According to rev-vdW-DF2, a freestanding sheet of HfTiS2Se2 [P2/m] (2 monolayers) has a density of states within about 0.2 eV of the Fermi level of 0.133 states/eV per atom.

At the HSE06 level, Li2BaTiO4 [I-42m] shows a calculated widest gap near the Fermi level of 6.151 eV and a calculated gap between filled and empty levels of 6.151 eV.

According to PBEsol, Fe2Ir5Ni2 [C2/m] (remark: not the ground state) has a bulk modulus of 283 GPa.

According to BEEF-vdW, substitutional Sb on the Ge site in MnGaGe [P4/nmm] (1 in every 8 substituted) (remark: doubtful) has a net spin moment of the cell of 19.19 μB.

At the BLYP level, substitutional B on the C site in TaMoCN [P-3m1] (1 in every 8 substituted) shows a density of states within about 0.4 eV of the Fermi level of 0.329 states/eV per atom.

At the PBEsol level, substitutional Li on the Zn site in YHfZn2 [P4/mmm] (1 in every 16 substituted) shows a substitution energy of 0.94 eV.

According to r2SCAN, substitutional Hf on the Nb site in Ba3FeNb2O9 [P-3m1] (1 in every 6 substituted) has a lattice constant a of 5.789 Å, a lattice constant c of 7.106 Å, a mean distance from the doped site to its 6 nearest neighbours of 2.087 Å and a change in volume per atom of 0.461 %.

At the HSEsol level, AlGeP(11-20) surface [P3m1] (7.8 Å thick) shows an electron affinity of 4.44 eV.

At the HSE06 level, Cu substituting for Cd in Ag2CdSiSe4 [I-42m] (1 in 4) (remark: doubtful) shows a net spin moment of the cell of 0.499 μB and a largest spin moment on one atom of 0.081 μB.

According to r2SCAN, substitutional Ti on the W site in Co2WSi2 [I4/mmm] (1 in every 5 substituted) (remark: doubtful: the average over energy may be far from the value at the Fermi level itself, and can even change the other way) has a density of states within about 0.4 eV of the Fermi level of 0.539 states/eV per atom.

According to rev-vdW-DF2, RhBi4(110) surface [P4/nbm] (19.9 Å thick) (remark: doubtful: it includes the strain energy of another functional's geometry) has a surface energy of 0.67 J/m².

According to r2SCAN+rVV10, Ta6W5Co [Immm] has a volume of 16.3 Å³ per atom.